First-principles data

Formula, Symmetry, Case, Method, Remark, E_vac − E_F [eV]
(100)-oriented tetragonal Ti₅Zn₂Al surface, I4/mmm, 5.9 Å thick film, GGA-PBEsol, -, 3.91
(100)-oriented tetragonal Nb₈Ir surface, I4/mmm, 4.8 Å thick film, vdW-DF2, -, 3.42
(100)-oriented orthorhombic ZrMo₂B₄ surface, Immm, 7.8 Å thick film, GGA-PBEsol, -, 4.38
(100)-oriented tetragonal Ti₂NiAl surface, I4/mmm, 10.3 Å thick film, optPBE-vdW, -, 4.25
(010)-oriented monoclinic Sr₃In₄Ga₂ surface, C2/m, 9.7 Å thick film, HSE, -, 3.61
(100)-oriented orthorhombic RhNi₃ surface, Pmmn, 8.2 Å thick film, GGA-PBEsol, -, 5.22
MgTiZn, P4/nmm, "(100) surface, 7.9 Å film", HSE, -, 3.37
(010)-oriented orthorhombic NiAgIn₂ surface, Imm2, 10.8 Å thick film, r²SCAN, doubtful: the cell's symmetry or starting geometry may have kept it from a lower structure, 4.23
Au₄Cu₂Zn₃, -, "thin (001)-oriented layer, ca. 12 Å thick, in the ordered crystal's own setting, outermost Au sites occupied by Cd", HISS, -, 4.14
Ba (elemental barium), -, "thin (0001)-oriented layer, thickness ~14 Å, Sr replacing the outermost Ba atoms", LDA+U, -, 2.45
Y2ScZr3N6, C2/m, "(010) surface, 14.7 Å film", HSE, -, 2.74
(010)-oriented orthorhombic Ru₃GaAl₂ surface, Cmmm, 12.6 Å thick film, GGA-PBEsol, -, 4.84